Calculated properties

PBEsol ΔSCF on r2SCAN+rVV10 geometries gives an Al atom (in CH4Al; bonded to H and C, and to 2 O of the surface) of the adsorbed product of the step O-AlMe(OiPr)* → O-AlHMe* + Me2C=O (earlier: AlMe2(OiPr) monomer binds at O-H and loses Me as CH4) on low-cristobalite SiO2 (101) facet terminated by single silanols at 4.9/nm² (coverage 0.61 per nm²) (remark: not checked against measurements; the product may have lower forms) a core-level Al 2p3/2 binding-energy shift (relative to Al bonded to O and 2 C in gaseous AlMe2(OiPr)) of -0.16 eV. HSE06 ΔSCF on r2SCAN+rVV10 geometries predicts that an Al atom (bonded to 3 Cl, and to O of the surface) of intact adsorbed AlCl3 on a-Si2N2O terminated by NH2 (1.7 nm⁻²), OH (3.4 nm⁻²) and NH (3.4 nm⁻²) (coverage 0.85 per nm²) (remark: not checked against measurements; one small patch, and a learned potential made the glass; the surface is metastable, as it has a lower form; a bond of the surface opens) has a core-level Al 2p3/2 binding-energy shift (relative to Al bonded to 3 Cl in gaseous AlCl3) of -3.67 eV. HSE06 ΔSCF on r2SCAN+rVV10 geometries predicts that an Al atom (in C2H6Al; bonded to 2 C, and to 2 O of the surface) of reacted AlMe3 (split into C2H6Al (on Ga and O) and CH3 (on Ga)) on bare β-Ga2O3(010) (coverage 0.73 per nm²) (remark: not checked against measurements; the surface is metastable, as it has a lower form; other products may be lower) has a core-level Al 2p3/2 binding-energy shift (relative to Al bonded to 3 C in gaseous AlMe3) of 0.78 eV. HSE06 ΔSCF on r2SCAN+rVV10 geometries gives a surface Al atom (bonded to 3 O, and to F of the adsorbate; 0.5 Å above the adsorbate-free surface's top heavy atom) beside the adsorbed product of the step WF5* → WF4* + F* (earlier: WF6 dissociates at its bond to F) on clean α-Al2O3(0001) (coverage 0.73 per nm²) (remark: its lab check passed, but had no case like this; the product may have lower forms) a core-level Al 2p3/2 binding-energy shift (relative to the substrate's own line) of -1.00 eV. PBEsol ΔSCF on r2SCAN+rVV10 geometries predicts that an Al atom (in C4H10Al; bonded to 2 C, and to Cl of the surface) of reacted AlEt3 (split into C4H10AlCl (with Cl from the slab, with no bond to the surface) and C2H5 (on Si)) on chlorine-passivated Si0.5Ge0.5(100)-2×1 surface (one Cl on each dimer atom) (coverage 0.82 per nm²) (remark: not checked against measurements; one random arrangement of the alloy; other products may be lower) has a core-level Al 2p3/2 binding-energy shift (relative to Al bonded to 3 C in gaseous AlEt3) of -0.50 eV. PBEsol ΔSCF on r2SCAN+rVV10 geometries gives an Al atom (in C2H6Al; bonded to 2 C, and to 3 Cu of the surface) of the adsorbed product of the step AlHMe2 → AlMe2* + H* on bare Cu(111) (coverage 1.14 per nm²) (remark: not checked against measurements; the product may have lower forms) a core-level Al 2p3/2 binding-energy shift (relative to Al bonded to H and 2 C in gaseous AlHMe2, after adding the adsorbate-free surface's work function) of -2.35 eV. PBEsol ΔSCF on r2SCAN+rVV10 geometries predicts that an Al atom (in C2H6Al; bonded to 2 C, and to 2 O of the surface) of the adsorbed product of the step AlMe3 → AlMe2* + Me* on clean rutile-TiO2(110) slab (coverage 0.87 per nm²) (remark: not checked against measurements; the product may have lower forms) has a core-level Al 2p3/2 binding-energy shift (relative to Al bonded to 3 C in gaseous AlMe3) of -0.94 eV. r2SCAN ΔSCF on r2SCAN+rVV10 geometries gives an Al atom (in C2H6AlO; bonded to O and C, and to 2 O of the surface) of the adsorbed product of the step O-AlEt2* + H2O → O-AlEt(OH)* + C2H6 (earlier: AlEt3 monomer binds at O-H and loses Et as C2H6) on OH-terminated amorphous InGaZnO4 (6.9 OH nm⁻²) (coverage 0.86 per nm²) (remark: not checked against measurements; one small patch, and a learned potential made the glass; the surface is metastable, as it has a lower form; the product may have lower forms) a core-level Al 2p3/2 binding-energy shift (relative to Al bonded to 3 C in gaseous AlEt3) of -1.09 eV, an initial-state part of the Al 2p3/2 shift (relative to Al bonded to 3 C in gaseous AlEt3) of -0.36 eV and a final-state (screening) part of the Al 2p3/2 shift (relative to Al bonded to 3 C in gaseous AlEt3) of -0.73 eV. PBEsol ΔSCF on r2SCAN+rVV10 geometries gives a surface Al atom (bonded to 6 Ru and 3 Al, and to Co of the adsorbate; level with the adsorbate-free surface's top heavy atom; one of 2 alike) beside intact adsorbed CoCp2 on clean (110) surface of RuAl (coverage 1.00 per nm²) (remark: its lab check passed, but had no case like this; partly dissociated, with a bond stretched by over 18%; may be in another magnetic state; at best metastable, as a reacted form is lower) a core-level Al 2p3/2 binding-energy shift (relative to the substrate's own line) of 0.06 eV. PBEsol ΔSCF on r2SCAN+rVV10 geometries predicts that an Al atom (bonded to 3 C, and to N of the surface) of intact adsorbed AlEt3 on AlN(0001) surface with 3/4 of the topmost Al atoms terminated by NH2 and the remaining 1/4 by NH3 (coverage 1.00 per nm²) (remark: its lab check passed, but had no case like this; the slab has an unscreened polarization field; the slab's own field lowers the top's lines by roughly 0.55 eV against the substrate's) has a core-level Al 2p3/2 binding-energy shift (relative to the substrate's own line) of -1.22 eV.